GGA-PBEsol predicts that Cd1 Cu2 O4 Sn1 (space group P-3m1, no. 164) (+2.4% shear deformation between [1-100] and [11-20]) has a calculated E_gap of 0.0 eV.

HSE06@PBE predicts that hexagonal sodium antimonide (uniaxial strain ε = +1% along [1-100]) has a calculated E_gap of 1.0 eV. Experimentally, unstrained Na3Sb (α, P63/mmc) has a band gap of 1.1 eV.

HSE06@PBE gives β-Sn3N4 (space group P63/m) a calculated E_gap of 1.3 eV. When Sn3N4 (γ, spinel, Fd-3m) is measured, the band gap is 1.6 eV (direct, approximate).

HSE06 hybrid DFT gives CuAsBr2I2 (space group P2/m) (at 1.5 GPa) a calculated E_gap of 0.6 eV.

WC gives a sheet of AlSe (+1.5% uniaxial strain along a shortest lattice vector) a calculated E_gap of 1.5 eV.

PW91 predicts that ordered Hf1.5Zr1.5Al3C5 (space group P3m1, no. 156) (at 10 GPa) has a calculated E_gap of 0.0 eV.

GW (G₀W₀@PBE) predicts that rock-salt AgCl (space group Fm-3m) (started as rocksalt) has a calculated E_gap of 2.1 eV. When AgCl (Fm-3m) is measured, the band gap is 3.2 eV (298 K).

HSE06@PBE predicts that Ba2 F8 Pb1 Sn1 (space group P4mm, no. 99) has a calculated E_gap of 4.3 eV.